First-principles data

| compound | space group | case | method | result |
|---|---|---|---|---|
| Sr5Sb4 | Cmce | no spin | r²SCAN | mass per unit volume 4.76 g/cm3; cohesive energy E_c 3.38 eV/atom |
| SrGa2O3S | P-31c, #163 | - | r2SCANh | ΔE_f -2.21 eV/atom |
| Mn2CoGe2 | Pnma, #62 | - | r²SCAN | incompressibility 105 GPa |
| Au3SbSe4 | P2_1/m, #11 | - | r2SCAN+rVV10 | total magnetic moment per atom 0.00 μB/atom |
| Ac2CuFeO6 | R-3 | - | r2SCAN+U | atomic volume 12.3 Å3/atom |
| In3WO6 | Amm2, #38 | - | r²SCAN | mass per unit volume 6.44 g/cm3; E_hull (compound itself excluded from the hull) 32 meV per atom; cohesive energy E_c 5.06 eV/atom; DOS at the Fermi level 0.03 per eV per atom |
| MnFe3F12 | C2/c, #15 | - | r2SCAN+U | total magnetic moment per atom 0.00 μB/atom |
| Ti4Fe16AlSi11 | I4/mmm, #139 | - | r²SCAN | G 166 GPa; Young's modulus (Y) 410 GPa |
| B2O3 | Pbcn, #60 | - | r2SCAN0 | total magnetic moment per atom 0.00 μB/atom |
| V3O4 | I4/mmm, #139 | - | r²SCAN | ΔE_f -2.48 eV/atom |
| ordered In0.5Ga1.5S3 | Pc, #7 | - | r2SCAN+rVV10 | ΔE_f -0.79 eV/atom |
| ZrMoO5 | P-1, #2 | - | r2SCAN+rVV10 | atomic volume 12.1 Å3/atom |